{"formula": "CaCuOS", "sg": "Cmcm", "xc": "MACE-MPA-0 (machine-learned potential)", "remark": "doubtful: it relaxed to a cell whose proportions differ from the given one's by over 8%", "lowest zone-centre optic mode frequency (negative when imaginary) [cm⁻¹]": -47.10}